First-principles data

At the ωB97M-V//r²SCAN+rVV10 level, the reaction Zr(CH3)3* + F* + CH4(g) → Zr(CH3)4* + HF(g) at a top Zr atom (originally bonded to 6 F; already out on the surface, 6.4 Å from its lattice site) on fluorinated m-ZrO$_{2}$($\bar{1}$11) with 18.0 F/nm² (rebuilt surface, 1.33 nm² simulation cell) (remark: not checked against measurements; the surface has many rebuilt forms, and lower ones may exist; the surface is metastable, as it has a lower form) shows a reaction energy of the ligand's uptake of 3.21 eV.